## PbCo2F6 [P-31m]
WC results
largest spin moment on one atom: 2.674 μB

## Sm2Ir3PdSi4 [P-4m2]
HSEsol results
computed band gap: 0.00 eV